Simulation summary

Y$_{2}$SSeH$_{2}$ [P$\bar{3}$m1, No. 164], neutral sulfur-site vacancy, 24-atom cell
functional: r²SCAN
mean outward shift of the defect site's first shell of neighbours: -0.045 Å
largest shift of a host atom: 0.105 Å

chalcopyrite magnesium germanium phosphide, niobium on the germanium site, 1 in 8
functional: LDA+U
net spin moment of the cell: 0.940 μB
largest spin moment on one atom: 0.514 μB